DFT results

DFT (PBEsol) gives MgZnSi₂O₆ [R3] (under biaxial strain of +1% in the (101̄0) plane) (remark: doubtful) a hole eff. mass (directional harmonic avg.) of 2.463 mₑ.
DFT (PBE) gives Y₂Cl₃ [C2/m] (under biaxial strain of +1.2% in the (001) plane) (remark: doubtful) a hole eff. mass (directional harmonic avg.) of 3.485 mₑ.
DFT (PBE) predicts that Li2TaNbO6 [R-3] (-1% biaxial strain in the (0001) plane) has a hole eff. mass (directional harmonic avg.) of 1.825 mₑ, an E_strain of 1.963 meV per atom and a half-trace of the in-plane stress tensor (compression negative) of -2.506 GPa.
DFT (PBEsol) gives InAlO3 [C2/m] (+3% uniaxial strain along [001]) (remark: doubtful) a hole eff. mass (directional harmonic avg.) of 3.422 mₑ.
DFT (PBE) gives thiogallate-type CdAl₂S₄ (remark: doubtful) a hole eff. mass (directional harmonic avg.) of 2.053 mₑ.
DFT (PBEsol) gives CaSrTi₂O₆ [Amm2] a hole eff. mass (directional harmonic avg.) of 1.227 mₑ.
DFT-LDA predicts that monoclinic Li₂MnO₃ (remark: doubtful) has a hole eff. mass (directional harmonic avg.) of 3.539 mₑ.
DFT (PBEsol) predicts that a 2D sheet of MgI₂ has a hole eff. mass (directional harmonic avg.) of 0.568 mₑ.
r2SCAN meta-GGA gives HfSiC2 [P3m1] a hole eff. mass (directional harmonic avg.) of 0.909 mₑ, a VRH shear modulus G of 57.24 GPa, a Young's modulus E in the Hill approximation of 154.8 GPa, an elastic stiffness constant C11 of 303.8 GPa and an elastic stiffness constant C12 of 97.73 GPa.
r2SCAN meta-GGA predicts that CaSnZr2O6 [P4/mmm] (remark: doubtful) has a hole eff. mass (directional harmonic avg.) of 1.565 mₑ.
optB86b-vdW predicts that In3GaTeSe3 [Cm] (remark: doubtful: the gap is so narrow that the bands may be inverted) has a hole eff. mass (directional harmonic avg.) of 0.085 mₑ.
DFT (PBEsol) predicts that BaSrTiZrO₆ [F4̄3m] (remark: doubtful) has a hole eff. mass (directional harmonic avg.) of 1.168 mₑ.
DFT-LDA gives WMoSe₂Te₂ [P6̄m2] (under biaxial strain of +1.5% in the (0001) plane) (remark: doubtful: the gap is so narrow that the bands may be inverted) a hole eff. mass (directional harmonic avg.) of 0.596 mₑ.
DFT (PBEsol) predicts that YSc₄In₃N₈ [Pm] (under biaxial strain of -2% in the (001) plane) has a hole eff. mass (directional harmonic avg.) of 0.586 mₑ, an E_strain of 13.63 meV per atom and a half-trace of the in-plane stress tensor (compression negative) of -9.054 GPa.
GFN1-xTB (tight binding) gives SiGe [P-3m1] (-3% uniaxial strain along [0001]) (remark: doubtful: the gap is so narrow that the bands may be inverted) a hole eff. mass (directional harmonic avg.) of 0.251 mₑ.
DFT (PBEsol) gives GaAl3O6 [Cm] (+2.4% shear strain between [100] and [010]) a hole eff. mass (directional harmonic avg.) of 4.000 mₑ, an E_strain of 1.976 meV per atom and a shearing stress of 2.724 GPa.
PW91 predicts that CaB₂PtO₆ [R3̄] (under biaxial strain of +1.5% in the (101̄0) plane) (remark: doubtful) has a hole eff. mass (directional harmonic avg.) of 2.331 mₑ.
DFT (PBEsol) gives AsNbO₄ [Cmmm] a hole eff. mass (directional harmonic avg.) of 1.565 mₑ, a VRH shear modulus G of 79.82 GPa, a Young's modulus E in the Hill approximation of 206.2 GPa, a Poisson's ratio (Voigt–Reuss–Hill average) of 0.292 and a longitudinal sound velocity v_l (polycrystalline) of 7.085 km s⁻¹.
DFT (PBEsol) predicts that LaBi₂FeO₆ [R3] (remark: doubtful) has a hole eff. mass (directional harmonic avg.) of 2.059 mₑ.
DFT (PBEsol) gives a 2D sheet of AlIn₄GaTe₃Se₃ (remark: doubtful) a hole eff. mass (directional harmonic avg.) of 3.003 mₑ.
DFT (PBE) predicts that In₃AlO₆ [R3] (remark: doubtful) has a hole eff. mass (directional harmonic avg.) of 1.681 mₑ.
DFT (PBEsol) predicts that Li6SbBi [R-3m] (+1% biaxial strain in the (0001) plane) has a hole eff. mass (directional harmonic avg.) of 0.219 mₑ, an E_strain of 0.740 meV per atom and a half-trace of the in-plane stress tensor (compression negative) of 0.910 GPa.
GLLB-SC gives zinc-blende CdTe [F-43m] (-2.4% uniaxial strain along [110]) a hole eff. mass (directional harmonic avg.) of 0.202 mₑ. Experiment gives unstrained CdTe (zincblende, F-43m) a hole mass of 0.66 m_e.
vdW-DF-C09 gives WMo₃S₈ [Pmm2] a hole eff. mass (directional harmonic avg.) of 0.673 mₑ.